Simulation summary

Si3≡Si• dangling bond near the Si₂N₂O/Si(001) interface, 1.0 Å into the Si from interface 2, total charge +1, reaction: Si-H → bare Si + H in a nearby bond
functional: DFT-r2SCAN
remark: one path at one site in one model; the products have a lower arrangement; the same calculation in HSE06 missed its lab check
energy of the final state relative to the neutral passivated site alone and a hole at the valence edge of Si: 1.82 eV